Simulation summary

1. CaZn(SO<sub>4</sub>)<sub>2</sub> (space group C2/m): r2SCAN ΔE(VB1–VB2) 0.07 eV
2. C<sub>16</sub>H<sub>11</sub>OCl (space group P1): r2SCAN+rVV10 ΔE(VB1–VB2) 0.27 eV
3. Na6Mo10O33 (space group P-1): r2SCAN ΔE(VB1–VB2) 0.00 eV
4. Ag<sub>3</sub>IBr<sub>2</sub> (space group Imm2): r2SCAN+rVV10 ΔE(VB1–VB2) 0.00 eV
5. CsLiPbCl6 (space group P312): r2SCAN+rVV10 ΔE(VB1–VB2) 0.00 eV
6. Tl3Tm2ScS6 (space group C2/m): r2SCAN ΔE(VB1–VB2) 0.92 eV
7. BaSrAuBi (space group F-43m): r2SCAN+rVV10 ΔE(VB1–VB2) 0.83 eV
8. CsCuHfSe<sub>2</sub>S (space group Cmcm): r2SCAN+rVV10 ΔE(VB1–VB2) 0.27 eV
9. NaHS4 (space group P-1): r2SCAN+rVV10 ΔE(VB1–VB2) 0.49 eV
10. C<sub>16</sub>H<sub>10</sub>I<sub>2</sub>O<sub>2</sub> (space group C2/c): r2SCAN+rVV10 ΔE(VB1–VB2) 0.00 eV
11. Sr(OH)I (space group C2/m): r2SCAN ΔE(VB1–VB2) 0.08 eV
12. C24H30N6O6S2 (space group P-1): r2SCAN+rVV10 ΔE(VB1–VB2) 0.48 eV
13. C24H30O18P6Tb2 (space group P-1): r2SCAN+rVV10 ΔE(VB1–VB2) 0.18 eV
14. Ca2BiF (space group P21/c): r2SCAN+rVV10 ΔE(VB1–VB2) 0.06 eV
15. orthorhombic Ca<sub>2</sub>Si: r2SCAN ΔE(VB1–VB2) 0.30 eV
16. CaP2O6 (space group C2/c): r2SCAN ΔE(VB1–VB2) 0.08 eV